Computed values

Formula; Space group; System; Functional; Remark; Result; measured
Mg2IrPtCu4; I4/mmm; -; SevenNet-l3i5 (machine-learned potential); -; "elastic constant C44 80.94 GPa; Poisson's ratio (Hill average) 0.317; longitudinal speed of sound in a polycrystal 4.558 km/s; transverse speed of sound in a polycrystal 2.360 km/s; elastic Debye temperature 325.9 K"; -
MgHg2SSe2; Immm; on the lattice of MgCd2SSe2; mTASK; -; density of states within about 0.2 eV of the Fermi level 0.226 states/eV per atom; -
Ga2SiSe; I-42d; +1% biaxial strain in the (100) plane; LDA; -; volume 23 Å³/atom; -
La3NbO7; Cmcm; -; PBEsol; -; formation energy -3.4 eV/atom; -
Be2CdZn2S5; R3m; at 12 GPa; PBEsol; -; "lowest optical phonon at the zone centre (negative if imaginary) 29.83 cm⁻¹; mean electronic relative permittivity 6.115; long-wavelength refractive index (mean over directions) 2.473; birefringence (extraordinary less ordinary index) 0.113"; -
Mg2Cd2ZnS5; Imm2; -; PBEsol; -; "lowest optical phonon at the zone centre (negative if imaginary) 42.94 cm⁻¹; mean electronic relative permittivity 5.277; mean lattice thermal conductivity at 300 K 8.420 W/(m K); mean lattice thermal conductivity at 300 K with a single isotope of each element 8.655 W/(m K); long-wavelength refractive index (mean over directions) 2.297"; -
ScAu4Al; F-43m; -; WC; without LO-TO splitting; highest zone-center phonon frequency 267 cm-1; -
Ge2MoSiO6; R3; -; LDA; -; theoretical band gap 0.0 eV; -
Mg4S2SeTe; P4mm; -; r²SCAN; -; volume 21 Å³/atom; -
V6N; P-31m; on the lattice of Mn6N; MACE-MPA-0 (machine-learned potential); without LO-TO splitting; highest zone-center phonon frequency 678 cm-1; -
In2AlGaB2N6; P1; at 4.5 GPa; TASK; -; theoretical band gap 2.7 eV; -
Nb5Si; Cmmm; -; HSE06; -; density of states within about 0.2 eV of the Fermi level 0.526 states/eV per atom; -
Ti2AlC; R-3m; -; r2SCAN+SOC; -; formation energy -0.8 eV/atom; -
Ta8AlGaGe2; P422; -; r²SCAN; -; theoretical band gap 0.0 eV; -
Zn6SeS5; P31m; -; r²SCAN; -; volume 20 Å³/atom; -
Ge3C; R3m; -; PBEsol; -; formation energy 0.6 eV/atom; -
BaSrLaRuO6; R3; +3% uniaxial strain along [11-20]; PBEsol; not the ground state; net magnetic moment 0.3 μB/atom; -
Cu3Sn; P63/mmc; +2.25% shear strain between [1-100] and [11-20]; r²SCAN; -; "density of states within about 0.2 eV of the Fermi level 0.275 states/eV per atom; energy relative to the unstrained cell 0.355 meV/atom; shear stress 0.457 GPa"; -
Ti2VRh; P4/mmm; -; optPBE-vdW; without LO-TO splitting; highest zone-center phonon frequency 289 cm-1; -
MnNi3S4; P-43m; -2.25% biaxial strain in the (110) plane, other dimensions held; PET-OMat-S (machine-learned potential); -; lowest optical phonon at the zone centre (negative if imaginary) 107.7 cm⁻¹; -
NbGa3; I4/mmm; +1.6% uniaxial strain along [001]; r²SCAN; -; "lattice constant a 3.783 Å; lattice constant c 8.860 Å; density 7.913 g/cm³; mean distance to the nearest neighbour 2.675 Å; shortest distance from Ga to its first shell of neighbours 2.675 Å; longest distance from Ga to its first shell of neighbours 2.913 Å"; unstrained NbGa3 (TiAl3 type (DO22), I4/mmm): a = 3.79 Å
tetragonal LaVO4; -; -; PBEsol; -; "mean lattice thermal conductivity at 300 K 7.705 W/(m K); lattice thermal conductivity across the c axis at 300 K 6.829 W/(m K); lattice thermal conductivity along the c axis at 300 K 9.458 W/(m K); mean lattice thermal conductivity at 300 K with a single isotope of each element 7.711 W/(m K)"; -
Cs2Nb2TeSSe4; P1; -; PBEsol; -; "density 4.734 g/cm³; mean distance to the nearest neighbour 2.668 Å; lattice constant a 6.252 Å; lattice constant b 7.457 Å; lattice constant c 8.089 Å; mean distance from the Nb site to its 5 nearest neighbours 2.537 Å"; -
V2ReCuAs2; Imma; -; HSEsol; -; density of states within about 0.4 eV of the Fermi level 0.344 states/eV per atom; -
κ-Co3AlC; Pm-3m; -; HSE06; -; volume 10 Å³/atom; -
Ti2AuC; R-3m; -; r²SCAN; -; "density of states within about 0.2 eV of the Fermi level 0.772 states/eV per atom; mean Fermi velocity 2.525 10⁵ m/s; Drude plasma energy (mean over directions) 3.711 eV; Drude plasma energy (in the basal plane) 4.129 eV; Drude plasma energy (along c) 2.686 eV; resistivity times mean free path, ρλ (mean over directions) 12.75 10⁻¹⁶ Ω m²"; -
KAsF4; C2; -0.75% biaxial strain in the (001) plane; HSE06; -; theoretical smallest direct gap 6.485 eV; -
NaZnSeH; R-3m; -0.75% biaxial strain in the (11-20) plane; PBEsol; without LO-TO splitting; highest zone-center phonon frequency 1648 cm-1; -
Sc2PBi; P63/mmc; at 0.5 GPa; HSE06; -; lowest optical phonon at the zone centre (negative if imaginary) 60.74 cm⁻¹; -
In2Al5As4Bi3; R3m; -; r²SCAN; -; "density 5.424 g/cm³; mean distance to the nearest neighbour 2.565 Å; lattice constant a 4.295 Å; lattice constant c 74.23 Å; mean distance from the Bi site to its 4 nearest neighbours 2.753 Å"; -
BaMg7O8; P-6m2; -; r²SCAN; doubtful: the cell and its end members may not have kept one structure; energy of mixing from BaO and MgO in the P63/mmc structure 263.6 meV/atom; -
HfNb2Mo; P4/mmm; -; HSE06; -; formation energy 0.0 eV/atom; -